Computed values

ScCl3 adsorbate on the Al/Sc-terminated Al3Sc(111) facet by rev-vdW-DF2 -> minimum adsorbate–surface Sc–Al distance 2.86 Å, minimum adsorbate–surface Cl–Sc distance 2.60 Å, intra-adsorbate Sc–Cl bond length 2.49 Å